## cyclo[C(CH$_2$)CCHCHCH]* on Si-terminated PtSi(011) (lattice axes b < a < c)
r2SCAN+rVV10//rev-vdW-DF2 results
remark: the same calculation in rev-vdW-DF2 missed its lab check
formation energy referenced to gas-phase CH$_4$ and H$_2$: 6.77 eV

## cyclo-C(CH$_2$)CCCCHCH_ads at the Ru(10-15) surface
rev-vdW-DF2 results
remark: this method missed its lab check
formation energy referenced to gas-phase CH$_4$ and H$_2$: 6.47 eV

## TaCp(NH)(CO)2 adsorbed on N-terminated ε-TaN(10-11)
optB88-vdW//rev-vdW-DF2 results
remark: the same calculation in rev-vdW-DF2 missed its lab check; some starts fell apart, so it may be short-lived
formation energy relative to Ta(s), CH$_4$(g), H$_2$O(g), NH$_3$(g) and H$_2$(g): 3.18 eV

## hydrogen interstitial (H_i) in amorphous In-Zn oxide with In:Zn = 5:1, mean over 4 sites with 1 In + 1 Zn around the site, Fermi level at the conduction band minimum, against ½H2
HSE06 results
remark: a learned potential made the glass; not checked against measurements
formation energy E$_{form}$ at net charge -1, using only hydride-type structures at net charge -1: 1.58 eV

## Mo/N-terminated β-Mo$_2$N(001) with adsorbed MoO(HCl)(NH)Cl$_3$
r2SCAN+rVV10//rev-vdW-DF2 results
remark: the same calculation in rev-vdW-DF2 missed its lab check; may include the slab's own magnetism; some starts fell apart, so it may be short-lived
formation energy relative to Mo(s), HCl(g), NH$_3$(g), H$_2$O(g) and H$_2$(g): -5.93 eV

## an O vacancy near the interface of nitrided SiO2 on the polar faces of 4H-SiC, 4.3 Å into the amorphous SiO2 from interface 2, the C face, (000-1), of 4H-SiC against nitrided SiO2, at a site bonded to 2 Si, Fermi level at the VBM of 4H-SiC, against O2 molecules
HSE06 results
remark: one site in one model; not converged with the cell's size; not checked against measurements
E$_{form}$(q = +2): 5.31 eV

## N dopant at the O site of amorphous In-Ga-O with cation ratio In:Ga = 3:1, at an O site originally bonded to Ga at 1.82 Å, In at 2.23 Å, In at 2.24 Å, Fermi level at the conduction band minimum, against ½N2 and ½O2
HSE06 results
remark: a learned potential made the glass; not checked against measurements, and a related check on crystals missed; one site in one model
E$_{form}$, charge state +1: 4.87 eV
E$_{form}$, charge state -1: 3.93 eV

## Al(CH$_2$CHCH$_2$)(N(CH$_3$)$_2$) adsorption on Al/Co-terminated CoAl(110)
rev-vdW-DF2 results
remark: this method missed its lab check
formation energy referenced to solid Al and gas-phase CH$_4$, NH$_3$ and H$_2$: 2.24 eV

## one N atom replacing one O atom in amorphous In-Ga-Zn oxide (In:Ga:Zn atomic ratio 1:1:2), at an O site originally bonded to Zn at 1.97 Å, Zn at 2.07 Å, In at 2.13 Å, In at 2.29 Å, Fermi level at the conduction band minimum, against ½N2 and ½O2
HSE06 results
remark: a learned potential made the glass; not checked against measurements, and a related check on crystals missed; one site in one model
E$_{form}$, charge state +1: 6.00 eV
E$_{form}$, charge state -1: 3.86 eV

## interstitial F in amorphous In-Ga oxide (In:Ga = 1:2), at a site where it rests at charge -1 as a fluoride ion, with F bonded to Ga at 2.00 Å, In at 2.17 Å, Fermi level at the conduction band minimum, against ½F2
HSE06 results
remark: a learned potential made the glass; not checked against measurements; one site in one model
E$_{form}$, charge state -1: -2.88 eV

## O interstitial in amorphous In-Ga-Zn-O (In:Ga:Zn = 5:1:6), mean over sites, Fermi level at the conduction band minimum, against ½O2
DD-PBE0 results
remark: a learned potential made the glass; not checked against measurements, and a related check on crystals missed
E$_{form}$, charge state 0: 0.79 eV
E$_{form}$, charge state -2: -1.24 eV

## N on O's site in amorphous In-Ga-Zn oxide (In:Ga:Zn = 3:2:1), mean over sites, Fermi level at the conduction band minimum, against ½N2 and ½O2
DD-PBE0 results
remark: a learned potential made the glass; not checked against measurements, and a related check on crystals missed
E$_{form}$, charge state +1: 5.90 eV
E$_{form}$, charge state -1: 3.43 eV

## H* on Ir(111) with 7.8 pre-adsorbed Si* per nm², 1.03 nm² cell
optB88-vdW//rev-vdW-DF2 results
remark: the same calculation in rev-vdW-DF2 missed its lab check on clean surfaces
E$_{form}$ (ref. H$_2$(g)): -0.44 eV
ΔE$_{ads}$ relative to the clean surface (positive = weaker adsorption): 0.03 eV

## Ru(EtCp) adsorbed on Al-terminated RuAl(100)
r2SCAN+rVV10//rev-vdW-DF2 results
remark: the same calculation in rev-vdW-DF2 missed its lab check
formation energy w.r.t. Ru(s) + CH$_4$(g) + H$_2$(g): 6.75 eV

## substitutional F at the O site in amorphous InGaZnO$_4$, at an O site originally bonded to Ga at 1.86 Å, Ga at 1.90 Å, Zn at 2.06 Å, In at 2.29 Å, Fermi level at the conduction band minimum, against ½F2 and ½O2
HSE06 (relaxed in HSE06) results
remark: a learned potential made the glass; not checked against measurements; one site in one model
E$_{form}$, charge state +1: -0.35 eV

## oxygen vacancy in amorphous In–Zn–O (In:Zn = 2:1), mean over 3 sites with 1 In + 3 Zn around the O site, Fermi level at the conduction band minimum, against ½O2
HSE06 results
remark: a learned potential made the glass; not checked against measurements
E$_{form}$, charge state +2: 2.21 eV

## carbon adatom on the (321) surface of molybdenum
r2SCAN+rVV10//rev-vdW-DF2 results
remark: the same calculation in rev-vdW-DF2 missed its lab check
formation energy referenced to gas-phase CH$_4$ and H$_2$: 1.09 eV

## one F atom replacing one O atom in amorphous In-Ga-Zn oxide (In:Ga:Zn atomic ratio 2:3:1), at an O site originally bonded to Ga at 1.87 Å, Ga at 2.04 Å, In at 2.26 Å, In at 2.41 Å, Fermi level at the conduction band minimum, against ½F2 and ½O2
HISS results
remark: a learned potential made the glass; not checked against measurements; one site in one model; may include the glass's own relaxation
E$_{form}$, charge state +1: -0.26 eV
E$_{form}$, charge state -1: 0.87 eV

## Co(CH2CHCH)(CO)3 adsorbed on Co(0001)
r2SCAN+rVV10//rev-vdW-DF2 results
remark: the same calculation in rev-vdW-DF2 missed its lab check; its magnetic state may differ from rev-vdW-DF2's
formation energy referenced to solid Co and gas-phase CH$_4$, H$_2$O and H$_2$: 7.76 eV

## cyclic fragment cyclo[C(CH$_2$CH$_3$)(SiH)CHCHCHCH] on Ru/Si-terminated RuSi(110) with CsCl-type structure
RPBE//rev-vdW-DF2 results
remark: the same calculation in rev-vdW-DF2 missed its lab check
ΔE$_f$ (vs. CH$_4$(g), SiH$_4$(g), H$_2$(g)): 8.07 eV

## AlCpCl adsorbed on Al/Ni-terminated NiAl(110)
r2SCAN+rVV10//rev-vdW-DF2 results
remark: the same calculation in rev-vdW-DF2 missed its lab check
formation energy referenced to solid Al and gas-phase CH$_4$, HCl and H$_2$: 3.83 eV

## fluorine interstitial (F_i) in amorphous In-Zn oxide with In:Zn = 1:1, at a site where it rests at charge -1 as a fluoride ion, with F bonded to Zn at 2.18 Å, In at 2.22 Å, In at 2.36 Å, In at 2.46 Å, Fermi level at the conduction band minimum, against ½F2
HISS results
remark: a learned potential made the glass; not checked against measurements; one site in one model
E$_{form}$, charge state -1: -3.95 eV

## vacant O site near the boundary between non-crystalline HfO$_2$ and non-crystalline InGaZnO$_4$, 5.2 Å into the amorphous InGaZnO4 from interface 2, at a site bonded to 1 Ga + 2 In, Fermi level at the VBM of amorphous InGaZnO4, against O2 molecules
r²SCAN results
remark: one site in one model; not checked against measurements
E$_{form}$(q = 0): 3.53 eV

## N on O's site in amorphous In-Ga-Zn oxide (In:Ga:Zn = 2:1:3), at an O site originally bonded to Zn at 1.89 Å, In at 2.05 Å, In at 2.12 Å, Fermi level at the conduction band minimum, against ½N2 and ½O2
r²SCAN results
remark: a learned potential made the glass; not checked against measurements, and a related check on crystals missed; one site in one model
E$_{form}$, charge state +1: 4.99 eV
E$_{form}$, charge state -1: 4.87 eV

## an O vacancy near the interface of amorphous SiO2 on amorphous InGaZnO4, 5.4 Å into the amorphous InGaZnO4 from interface 1, at a site bonded to 2 Ga + 1 In + 1 Zn, Fermi level at the VBM of amorphous InGaZnO4, against O2 molecules
HSE06 results
remark: one site in one model; not converged with the cell's size; a lower structure may be missing; not checked against measurements
E$_{form}$(q = +2): -2.22 eV

## an O vacancy near the interface of amorphous HfO2 on monolayer MoS2, 3.1 Å into the amorphous HfO2 from interface 1, at a site bonded to 3 Hf, Fermi level at the VBM of monolayer MoS2, against O2 molecules
HISS results
remark: one site in one model; a lower structure may be missing; not checked against measurements
E$_{form}$(q = +2): 1.04 eV

## one Cl atom replacing one O atom in amorphous In-Ga-Zn oxide (In:Ga:Zn atomic ratio 2:2:1), at an O site originally bonded to In at 2.21 Å, In at 2.23 Å, In at 2.29 Å, In at 2.44 Å, Fermi level at the conduction band minimum, against ½Cl2 and ½O2
HSE06 (relaxed in HSE06) results
remark: a learned potential made the glass; not checked against measurements; one site in one model
E$_{form}$, charge state +1: 1.21 eV
E$_{form}$, charge state -1: 2.38 eV

## CH3CNCH3 adsorbed on Cu(111)
optB88-vdW//rev-vdW-DF2 results
remark: the same calculation in rev-vdW-DF2 missed its lab check
ΔE$_f$ (vs. CH$_4$(g), NH$_3$(g), H$_2$(g)): 3.20 eV

## substitutional N at the O site in amorphous In$_2$O$_3$, at an O site originally bonded to In at 2.09 Å, In at 2.14 Å, In at 2.17 Å, Fermi level at the conduction band minimum, against ½N2 and ½O2
r²SCAN results
remark: a learned potential made the glass; not checked against measurements, and a related check on crystals missed; one site in one model
E$_{form}$, charge state +1: 4.05 eV
E$_{form}$, charge state -1: 4.54 eV

## F dopant at the O site of amorphous In-Zn-O with cation ratio In:Zn = 1:3, at an O site originally bonded to Zn at 1.96 Å, Zn at 1.96 Å, Zn at 1.99 Å, In at 2.18 Å, Fermi level at the conduction band minimum, against ½F2 and ½O2
HISS results
remark: a learned potential made the glass; not checked against measurements; one site in one model; may include the glass's own relaxation
E$_{form}$, charge state +1: -0.88 eV
E$_{form}$, charge state -1: 1.78 eV

## interstitial O in amorphous In-Ga-Zn oxide (In:Ga:Zn = 3:1:2), at a site where it rests at charge 0 as a peroxide ion, with O bonded to In at 2.15 Å, In at 2.17 Å, and O bonded to Zn at 2.00 Å, In at 2.26 Å, Fermi level at the conduction band minimum, against ½O2
HISS results
remark: a learned potential made the glass; not checked against measurements, and a related check on crystals missed; one site in one model
E$_{form}$, charge state 0: 1.19 eV
E$_{form}$, charge state -2: -1.59 eV

## F interstitial in amorphous In-Ga-Zn-O (In:Ga:Zn = 1:3:6), at a site where it rests at charge -1 as a fluoride ion, with F bonded to Ga at 1.99 Å, Zn at 2.00 Å, Fermi level at the conduction band minimum, against ½F2
r²SCAN results
remark: a learned potential made the glass; not checked against measurements; one site in one model
E$_{form}$, charge state -1: -3.33 eV